Crystal & Symmetry & Functional & Result \\
\hline
Ti2SiPTe2 & P-4m2 & r²SCAN+D3(BJ) & single-crystal elastic constant C33 56.34 GPa; single-crystal elastic constant C44 21.87 GPa; Hill-averaged Poisson ratio 0.215 \\
C$_{3}$N$_{3}$V$_{2}$W$_{4}$ & P3m1 & PBEsol & single-crystal elastic constant C33 853.1 GPa; single-crystal elastic constant C44 231.1 GPa; Hill-averaged Poisson ratio 0.227; v$_{L}$ (polycrystal) 7.370 km/s; polycrystalline shear wave velocity 4.378 km/s; θ$_{D}$ from the mean sound velocity 676.4 K \\
AgRu$_{3}$Ti$_{8}$ & P4/mmm & HSE06 & single-crystal elastic constant C33 214.2 GPa; single-crystal elastic constant C44 85.14 GPa; Hill-averaged Poisson ratio 0.271; v$_{L}$ (polycrystal) 6.204 km/s; polycrystalline shear wave velocity 3.475 km/s; θ$_{D}$ from the mean sound velocity 460.6 K \\
CdPb$_{2}$S$_{4}$Sn & R$\bar{3}$m & PBEsol & single-crystal elastic constant C33 93.10 GPa; single-crystal elastic constant C44 35.81 GPa; Hill-averaged Poisson ratio 0.317; v$_{L}$ (polycrystal) 3.877 km/s; polycrystalline shear wave velocity 2.007 km/s; θ$_{D}$ from the mean sound velocity 233.2 K \\